Calculated properties

Calculations on CsYO2 [R-3m] with DFT (PBEsol) yield a static permittivity of 19.
Calculations on ordered Ta0.5Nb1.5Ni [Fmm2] (lattice parameters set to TaW3Ni2 values) with BEEF-vdW yield a density of states within about 0.2 eV of the Fermi level of 1.129 states/eV per atom.
Calculations on ordered Ga0.75Al0.25As0.5Sb0.5 [Pmm2] with M06 yield a computed band gap of 1.5 eV.
With HISS, we obtain for HfTiSi [P4/nmm] (uniaxial [110] strain of +2.4%, laterally clamped) a computed band gap of 0.0 eV.
Calculations on ordered Hf0.5Ti0.5O3 [Pm] with rVV10 (remark: doubtful) yield a hole mass (harmonic mean over directions) of 6.075 m_e.
Calculations on TlCu2InCl6 [R-3] (at 1 GPa) with HSE06 hybrid DFT yield a lowest optical phonon at the zone centre (negative if imaginary) of 37.88 cm⁻¹.
With HISS, we obtain for Lu2AlSn3O6 [C2/m] a computed band gap of 0.0 eV.
Calculations on Si4C3Ge [P-43m] (ε_biax = +3% in the (001) plane) with DFT-LDA yield an energy relative to the unstrained cell of 20.96 meV/atom and a mean in-plane stress, positive in tension of 8.879 GPa.
With r2SCAN meta-GGA, we obtain for Cs2ThIBr5 [Cm] an energy of formation of -2.2 eV per atom.
With evGW0@r²SCAN, we obtain for Sc2ZnSnO6 [R3] (-1% uniaxial strain along [0001]) a computed smallest direct gap of 5.382 eV.
Calculations on LaAuTe2 [Pnnm] with r2SCAN meta-GGA yield a volume of 35 Å³ per atom.
With HSE06 hybrid DFT, we obtain for Ca2SeH2 [P-3m1] an energy of formation of -1.2 eV per atom.